Calculations on Bi substituting for Ru in RuSn2 in I4/mcm (1 in 8) with LAK yield a density of states within about 0.4 eV of the Fermi level of 0.465 states/eV per atom.

Calculations on Hf2Ta3Nb2C7 (hafnium tantalum niobium carbide) in R-3m, no. 166 with PBEsol yield a density of states within about 0.4 eV of the Fermi level of 0.292 states/eV per atom.

With PBEsol+U, we obtain for a neutral lead self-interstitial (Pb_i) in IrCoPbO6 (iridium cobalt lead oxide) in P312, no. 149 (27 atoms per supercell) a density of states within about 0.4 eV of the Fermi level of 0.438 states/eV per atom.

With HSE06, we obtain for gallium substituting for zinc (Ga_Zn) (site 2 of 3) in Sr-Zn-In-Al compound Sr2Zn4InAl3 in C222, no. 21 (1 out of 12) a density of states within about 0.4 eV of the Fermi level of 0.305 states/eV per atom.

Calculations on L10 PtMn with mBEEF yield a density of states within about 0.4 eV of the Fermi level of 0.395 states/eV per atom and a largest spin moment on one atom of 3.953 μB. Experiment gives PtMn (P4/mmm) an ordered moment of 4.3 μB (tetragonal, for Mn, 290 K).

With r²SCAN+SOC, we obtain for silver substituting for palladium (Ag_Pd) in ScPdP (scandium palladium phosphide) in P31m, no. 157 (1 out of 9) (remark: doubtful: the average over energy may be far from the value at the Fermi level itself, and can even change the other way) a density of states within about 0.4 eV of the Fermi level of 0.198 states/eV per atom.

With HSE06, we obtain for Sc substituting for Y in YAu4Zn3 in R-3m (1 in 4) a density of states within about 0.4 eV of the Fermi level of 0.320 states/eV per atom.

With r2SCAN, we obtain for YCuAs2 (yttrium copper arsenide) in C2/m, no. 12 a density of states within about 0.4 eV of the Fermi level of 0.192 states/eV per atom.

With HSE06, we obtain for zinc substituting for gold (Zn_Au) (site 1 of 3) in Ca-Au compound Ca3Au4 in R-3, no. 148 (1 out of 16) a density of states within about 0.4 eV of the Fermi level of 0.367 states/eV per atom.

Calculations on strontium substituting for calcium (Sr_Ca) in Ca-Pd-Zn compound Ca2PdZn7 in C222, no. 21 (1 out of 6) with HSE06 (remark: doubtful) yield a density of states within about 0.4 eV of the Fermi level of 0.335 states/eV per atom.

With r2SCAN, we obtain for a neutral Si-on-Pt antisite (3-fold site) in Sr2Pt4Si3 in C2 (36-atom cell) a density of states within about 0.4 eV of the Fermi level of 0.482 states/eV per atom.

Calculations on a neutral oxygen self-interstitial (O_i) in K3TiTa2O9 (potassium titanium tantalum oxide) in P-3m1, no. 164 (30 atoms per supercell) with HSE06 yield a density of states within about 0.4 eV of the Fermi level of 0.168 states/eV per atom.

Calculations on platinum substituting for iridium (Pt_Ir) in Zr-V-Ir compound Zr2V3Ir in R-3m, no. 166 (dopant: Pt, 25%) with r²SCAN+SOC (remark: doubtful: the average over energy may be far from the value at the Fermi level itself, and can even change the other way) yield a density of states within about 0.4 eV of the Fermi level of 0.804 states/eV per atom.

Calculations on a neutral tantalum vacancy (V_Ta) (site 2 of 5) in HfTa7C8 (hafnium tantalum carbide) in P2/m, no. 10 (32 atoms per supercell) with PBEsol yield a density of states within about 0.4 eV of the Fermi level of 0.275 states/eV per atom.

Calculations on aluminum substituting for germanium (Al_Ge) (9-fold site) in Ca5Ge3 (calcium germanide) in I4/mcm, no. 140 (1 out of 12) with PBEsol yield a density of states within about 0.4 eV of the Fermi level of 0.490 states/eV per atom.

With r2SCAN, we obtain for a neutral scandium vacancy (V_Sc) (site 2 of 2) in Sc3Ti2TaN6 (scandium titanium tantalum nitride) in C2/m, no. 12 (36 atoms per supercell) a density of states within about 0.4 eV of the Fermi level of 0.295 states/eV per atom.

With r2SCAN, we obtain for a neutral gallium-on-ruthenium antisite defect (Ga_Ru) in Ta-Ru-Co-Ga compound TaRuCoGa in F-43m, no. 216 (32 atoms per supercell) a density of states within about 0.4 eV of the Fermi level of 0.347 states/eV per atom, a spin polarisation near the Fermi level of 76.77 %, a net spin moment of the cell of 9 μB and a largest spin moment on one atom of 1.321 μB.

Calculations on TaNbMoP3 (tantalum niobium molybdenum phosphide) in Cm, no. 8 with r2SCAN yield a density of states within about 0.4 eV of the Fermi level of 0.376 states/eV per atom.

With r2SCAN, we obtain for gold substituting for copper (Au_Cu) in Hf-Cu-Al compound HfCu4Al in F-43m, no. 216 (1 out of 16) a density of states within about 0.4 eV of the Fermi level of 0.416 states/eV per atom.

With r2SCAN, we obtain for a neutral palladium vacancy (V_Pd) (site 2 of 3) in Ba-Pd-In-Sn compound Ba2Pd4InSn3 in P-4m2, no. 115 (30 atoms per supercell) a density of states within about 0.4 eV of the Fermi level of 0.572 states/eV per atom.

With HSE12, we obtain for neutral nitrogen at an interstitial site (N_i) in Mg-Ag-In compound Mg14AgIn in P4/mmm, no. 123 (32 atoms per supercell) a density of states within about 0.4 eV of the Fermi level of 0.335 states/eV per atom.

With vdW-DF-C09, we obtain for Co2HfSi2 (cobalt hafnium silicide) in I4/mmm, no. 139 a density of states within about 0.4 eV of the Fermi level of 0.556 states/eV per atom.

Calculations on germanium substituting for silicon (Ge_Si) (next to 3 Fe) in Zr3FeSi3 (zirconium iron silicide) in C2/m, no. 12 (1 out of 18) with BEEF-vdW yield a density of states within about 0.4 eV of the Fermi level of 0.546 states/eV per atom.

Calculations on a neutral niobium vacancy (V_Nb) (site 3 of 4) in ZrTaNb4N6 (zirconium tantalum niobium nitride) in P3m1, no. 156 (48 atoms per supercell) with HSE12s yield a density of states within about 0.4 eV of the Fermi level of 0.220 states/eV per atom.